crystal  symmetry  system  experiment  method  remark  result
SnO  Pmn21  -  -  r²SCAN+rVV10  doubtful  length of lattice vector c 3.998 Å
Fe2CoNi  P4/mmm  substitutional copper on the cobalt site, 25% Cu  -  DFT-PBE  doubtful  length of lattice vector c 5.400 Å
Te-I  -  substitutional bismuth, under +1% of biaxial strain in the (0001) plane, 1 in 27  -  PBE+D3(BJ)  doubtful: the k-mesh, or the interpolation on it, may be too coarse  length of lattice vector c 6.011 Å; average nearest-neighbor distance at the 2-coordinate dopant site 3.011 Å; per-atom volume change ΔV/V0 0.006 %
AgO4I  I-42m  substitutional sulfur on the iodine site, 1 in 4  -  r²SCAN+D3(BJ)  doubtful  length of lattice vector c 6.877 Å
ordered Sn0.5Si0.5O2  Pc  -  -  DFT-r2SCAN  doubtful  length of lattice vector c 4.908 Å
ilmenite MgTiO3  -  -  a = 5.054, c = 13.905 Å (geikielite, powder, 298 K, after cooling from 890 C, X-ray diffraction)  DFT-PBE  doubtful  length of lattice vector c 14.03 Å